First-principles data

Crystal & Space group & System & Method & Result \\
\hline
NiC$_{6}$ON$_{2}$H$_{4}$Cl$_{2}$ & P2/c & - & r2SCAN+rVV10 & bulk modulus 26 GPa \\
W5Se2 & I4/mmm & - & r2SCAN+rVV10 & magnetic moment 0.00 μB per atom \\
SrInI$_{3}$ & Cmcm & - & r2SCAN+rVV10 & magnetic moment 0.00 μB per atom \\
TlMn$_{4}$S$_{8}$ & R$\bar{3}$m & - & DFT-r2SCAN & bulk modulus 25 GPa \\
YSc$_{2}$N$_{3}$ & C2/m & - & DFT-r2SCAN & calculated least direct gap 1.13 eV \\
Cd$_{3}$TeS$_{2}$ & Fdd2 & - & DFT-HSE06 & calculated least direct gap 1.63 eV; calculated band gap with spin-orbit coupling 1.52 eV; density 5.15 g/cm³; energy above competing phases 27 meV/atom \\
AgMg2AlSe4 & Pmn21 & - & DFT-r2SCAN & formation energy -1.11 eV per atom \\
Ag$_{3}$SbSe$_{2}$S$_{2}$ & C2 & H at an interstitial site ($\mathrm{H_{i}}$) & the study of a defect (r2SCAN+rVV10, against HSE06's band edges) & defect's formation energy in mid-gap, under the growth that favours it 1.03 eV \\
Nb$_{5}$Ge(100) surface & Cmmm & - & DFT-r2SCAN & work function 4.45 eV \\
Sc$_{2}$MgCu$_{3}$ & P4/mmm & - & DFT-r2SCAN & mean surface energy of the equilibrium shape 1.32 J/m²; flatness of the equilibrium shape 1.052; elongation of the equilibrium shape 1; sphericity of the equilibrium shape 0.94; formation energy of a 5 nm particle -0.025 eV per atom \\
BiGe$_{4}$Te$_{5}$ & Immm & neutral vacancy on the Bi sublattice ($\mathrm{V_{Bi}}$), Bi-rich & r2SCAN+rVV10 & formation energy -1.42 eV \\
Ca$_{2}$ScO$_{3}$ & Immm & - & r2SCAN+rVV10 & bulk modulus 142 GPa \\
LaAl3Ge3 & R-3 & - & DFT-r2SCAN & energy of the cheapest swap of two unlike atoms 1.97 eV \\
orthorhombic PdGe & - & B at an interstitial site ($\mathrm{B_{i}}$) & DFT-r2SCAN & binding energy of one added B atom -2.53 eV; volume that one added B atom takes up 13.2 Å³; change of the cell's net moment with one B atom added 0.00 μB \\
NiAs-type PtSb & - & - & RPBE & adsorption energy of S by RPBE 0.23 eV \\
Hf$_{4}$ZnN$_{2}$ & R$\bar{3}$m & - & DFT-r2SCAN & bulk modulus 169 GPa \\
CaCu$_{2}$Si$_{2}$ & I4/mmm & - & DFT-r2SCAN & formation energy -0.43 eV per atom \\
Nb6RhPd & Pm-3 & - & DFT-r2SCAN & formation energy -0.24 eV per atom \\
Ni$_{2}$O$_{3}$(11$\bar{2}$6) surface & R$\bar{3}$c & - & DFT-r2SCAN & surface energy 1.62 J/m² \\
K$_{2}$U$_{3}$Te$_{4}$O$_{18}$ & P$\bar{1}$ & - & r2SCAN+rVV10 & shear modulus 32 GPa; Young's modulus 79 GPa \\
B-Ta$_{2}$O$_{5}$ & - & F at an interstitial site ($\mathrm{F_{i}}$) & the study of a defect in DD-RSH-CAM (with r2SCAN's lattice and size correction) & defect's donor level by DD-RSH-CAM, below the conduction-band bottom 2.99 eV; defect's acceptor level by DD-RSH-CAM, above the valence-band top 2.72 eV; defect's deepest level by DD-RSH-CAM, from the nearer band edge 2.72 eV \\
Ba$_{4}$Nb$_{2}$O$_{9}$ & P321 & - & DFT-r2SCAN & density 5.64 g/cm³; energy above competing phases -29 meV/atom; cohesive energy 6.26 eV/atom \\
SrAlAs & Pnma & - & DFT-r2SCAN & formation energy -0.93 eV per atom \\
PtAgBi$_{2}$(10$\bar{1}$0) surface & P$\bar{3}$m1 & - & r2SCAN+rVV10 & surface energy 0.84 J/m² \\